formula; space group; theory; bulk modulus B [GPa]
BaS5Y2Zn; I4/mcm, tetragonal; r2SCAN meta-GGA; 72
Bi2GaMg3; C2/m, monoclinic; r2SCAN+rVV10; 45
AuB2Ir2; I4/mmm, tetragonal; r2SCAN meta-GGA; 224
BaRhAs; P213; r2SCAN+rVV10; 80
Ca2GeS3; Immm, orthorhombic; r2SCAN meta-GGA; 63
AgSTe2; Cm, monoclinic; r2SCAN+rVV10; 38
La4P3; I-43d; r2SCAN+rVV10; 73
Nb4Mn3Ru; Pmmm; r2SCAN meta-GGA; 237
low-temperature Ge3Ru2; -; r2SCAN meta-GGA; 185
Cl6INb3Te; P3m1, trigonal; r2SCAN+rVV10; 24
C2GeSiTa4; P-6m2, hexagonal; r2SCAN meta-GGA; 230
Ti6Sn5; P63/mmc; r2SCAN meta-GGA; 111
Sn2Y6Zn; P-62m, hexagonal; r2SCAN meta-GGA; 59
CaMgTe2; R-3m; r2SCAN+rVV10; 46
AuZn4Zr5; P4/mmm, tetragonal; r2SCAN meta-GGA; 119
B4CoMn3; Pm, monoclinic; r2SCAN meta-GGA; 260
CoLa2Ni3P4; P-4m2, tetragonal; r2SCAN meta-GGA; 135
AsCsMn; P4/nmm, tetragonal; r2SCAN+rVV10; 25
Ga4Pt6Y; P-6m2, hexagonal; r2SCAN meta-GGA; 182
Ba3O16P4Sc2; P2_1/c, monoclinic; r2SCAN meta-GGA; 57
ordered Hg0.5Cd0.5S; Pmn2_1, orthorhombic; r2SCAN+rVV10; 62
Co3Pt; Pmmn, orthorhombic; r2SCAN meta-GGA; 232
Mo4Nb4W3; C2/m, monoclinic; r2SCAN meta-GGA; 249
FK2O10ScSi4; I4/m, tetragonal; r2SCAN meta-GGA; 76
Fe2LaPSi; I4mm, tetragonal; r2SCAN meta-GGA; 94
(VO)2F4·3H2O; C2/c; r2SCAN+U+rVV10; 39
PdPt3Sc4; P4/mmm, tetragonal; r2SCAN meta-GGA; 144
PdAg6Au; P-6m2; r2SCAN meta-GGA; 118
BiAlO3; R3m; r2SCAN meta-GGA; 132
Al2Ni5Ti; I4/mmm, tetragonal; r2SCAN meta-GGA; 192
ordered MgTe0.5Se0.5; Cm, monoclinic; r2SCAN+rVV10; 44
O3Tl4; P2_1/m, monoclinic; r2SCAN+rVV10; 32